Calculated properties

SevenNet-0 (machine-learned potential) run on Pt2SSe3 in Pm, sheet, 1 layer (remark: doubtful: it includes the strain energy of another functional's geometry) finished: formation energy per atom = -0.37 eV/atom